Computed values

1. a-In–Ga–Zn–O with cation ratio In:Ga:Zn = 1:3:2, O atom (bonded to 4 Zn at 1.93 to 2.05 Å), quenched sample no. 2, free of defects: r2SCAN with semicore states (remark: such values missed their lab check; a learned potential made the glass) electric quadrupole coupling constant C_Q of the O-17 nucleus -1.98 MHz
2. reaction Ru(acac)2(CO)2(g) + 3/2 [Al(N(CH3)2)3]2(g) → RuAl(s) + 2 Al(N(CH3)2)2(acac)(g) + 5 CH3NCH2(g) + 2 CO(g) + 5/2 H2(g), acac: acetylacetonate: r2SCAN+rVV10//rev-vdW-DF2 (remark: this method missed its lab check, putting depositions too far uphill) E_elec(products) − E_elec(reactants) 7.78 eV, reaction Gibbs energy at 200 °C with all gaseous species at partial pressures of 1 bar -0.21 eV, reaction Gibbs energy at 300 °C with all gaseous species at partial pressures of 1 bar -1.64 eV, reaction Gibbs energy at 400 °C with all gaseous species at partial pressures of 1 bar -3.07 eV
3. gas-phase ligand exchange Ir(acac)(cod) + SiH2Cl2 → Ir(cod)Cl + SiH2ClOC(CH3)(CHC(CH3)(O)), acac: acetylacetonate, cod: 1,5-cyclooctadiene: PBE0-D3(BJ)//ωB97X-D3(BJ) (remark: not checked against measurements; the saddle lies below the separated products) enthalpy of the singlet transition state relative to the separated reactants at 298 K 59.8 kJ mol⁻¹
4. adsorbate-free anatase TiO2(101), ordered monolayer of the thiol C11H22S (R-SH → RS* + H*, R = undec-10-enyl, H* on a surface anion), molecular coverage 3.45 nm⁻², 2 per periodic cell: r2SCAN+rVV10 on rev-vdW-DF2 geometries (remark: this kind of calculation missed its lab check; such changes were mostly too negative; protons moved, so the layer isn't quite the equation's product) ΔWF upon coating (vacuum-level offset, band bending not included) -1.38 eV
5. PF3 adsorbed on the Ir (111) facet: rev-vdW-DF2 (remark: this method missed its lab check on binding energies) adsorption Gibbs free energy ΔG_ads(T, p) at T = 200 °C and p = 10 Pa, harmonic approximation -0.66 eV, adsorption Gibbs free energy ΔG_ads(T, p) at T = 300 °C and p = 10 Pa, harmonic approximation -0.41 eV, adsorption Gibbs free energy ΔG_ads(T, p) at T = 400 °C and p = 10 Pa, harmonic approximation -0.16 eV
6. pristine Ru(0001), surface Ru atom (bonded to 9 Ru, and to C and Al of the adsorbate; 0.1 Å above the adsorbate-free surface's top heavy atom; one of 2 alike) beside intact adsorbed AlEt3, adsorption density 0.99 nm⁻²: r2SCAN ΔSCF on r2SCAN+rVV10 geometries (remark: its lab check passed, but had no case like this; partly dissociated, with a bond stretched by over 18%) Ru 3d5/2 BE (vs. E_F, one-point calibration to experiment) 279.74 eV, binding energy offset of the ruthenium 3d5/2 photoemission peak from the substrate's own peak -0.26 eV, initial-state part of BE(Ru 3d5/2) − BE(substrate Ru 3d5/2) -0.29 eV, screening component of the substrate-referenced ruthenium 3d5/2 binding-energy shift 0.03 eV
7. TiI4/Si(100) adsorption system, bare p(2×2) substrate with buckled dimers, coverage 0.85 × 10¹⁴ cm⁻², molecular state: r2SCAN+rVV10 (remark: this method missed its lab check; at best metastable, as a reacted form is lower in r2SCAN+rVV10) adsorption energy, defined as E(adsorbate/surface) − E(surface) − E(free adsorbate) -2.84 eV
8. gas-phase reaction Ge(NEtMe)4 → Ge(NEtMe)3 + NEtMe: a collision-limit estimate on PBE0-D3(BJ) (remark: not checked against measurements) log10 of an upper bound on the high-pressure rate constant in s⁻¹ at 200 °C -10.3, log10 of an upper bound on the high-pressure rate constant in s⁻¹ at 300 °C -4.8, log10 of an upper bound on the high-pressure rate constant in s⁻¹ at 400 °C -0.9